First-principles data

Pd₄Cu₃Au₂ (C2/m, No. 12), 197Au nuclear gamma resonance (NGR) spectrum by DFT (r2SCAN) -> quadrupole splitting (Au) -0.65 mm/s, field gradient Vzz (Au) -5.44 ×10²¹ V/m², field gradient's asymmetry (Au) 0.91
amorphous Sb₀.₁₂Te₀.₅₄Se₀.₃₄ by DFT (r2SCAN) -> static dielectric constant 25.911